Simulation summary

Compound, Symmetry, Functional, Modulus of rigidity (G) [GPa], Modulus of elasticity [GPa]
Li₂GaRhTi₂O₈, No. 19, r2SCAN+U, 64, 167
K₂Sn₂O₃, No. 53, r2SCAN+rVV10, 23, 55
TaO₂F, No. 191, DFT (r2SCAN), 40, 104
W₂OsRh₃, No. 31, DFT (r2SCAN), 162, 416
Ta5Ge3, I4/mcm, DFT (r2SCAN), 108, 276
Mo₂Ni₂₁B₇, No. 225, DFT (r2SCAN), 100, 266
BeGeAs₂, No. 92, DFT (r2SCAN), 42, 104
ScTiNb₂C₃N, No. 160, DFT (r2SCAN), 199, 480
La₈Sc₈SbAsSe₁₂S₈Br₂, No. 1, DFT (r2SCAN), 34, 87
Co7Al22O40, C2, DFT (r2SCAN), 101, 260
HoIrSi, No. 62, DFT (r2SCAN), 82, 210
rhombohedral YOF, R-3m, DFT (r2SCAN), 70, 180
NiSn₂, No. 225, DFT (r2SCAN), 36, 97
Be₂SnSiSbAs₃, No. 17, r2SCAN+rVV10, 49, 120
LaAlS₃, No. 15, r2SCAN+rVV10, 22, 59
MnAl₇Nb₇WO₃₂, No. 6, DFT (r2SCAN), 75, 199
CuReO₄, No. 82, DFT (r2SCAN), 3, 6
SiTeS, No. 2, r2SCAN+D4, 7, 19
MnSi2, C2/m, DFT (r2SCAN), 150, 362
CsC₄Bi₂Se, No. 10, DFT (r2SCAN), 25, 63
LiLaLuBiO₆, No. 4, DFT (r2SCAN), 45, 112
KW₅ReAsTe₇, No. 1, DFT (r2SCAN), 21, 55
In₃AsSe₃, No. 8, r2SCAN+rVV10, 17, 43
La₂MoO₆, No. 142, DFT (r2SCAN), 48, 125
V₄WMo₃O₂₂, No. 1, DFT (r2SCAN), 31, 76
CeHfO₄, No. 227, DFT (r2SCAN), 97, 254
Ni₈Zn₆Te, No. 123, DFT (r2SCAN), 61, 162
B₆AsP₅, No. 21, DFT (r2SCAN), 167, 374
rock salt YTe, No. 225, r2SCAN+rVV10, 27, 71
CrZr₂VN₄, No. 166, DFT (r2SCAN), 168, 410
Y₂Te₂Se, No. 166, DFT (r2SCAN), 13, 33
Ba25TiF54, P1, DFT (r2SCAN), 21, 56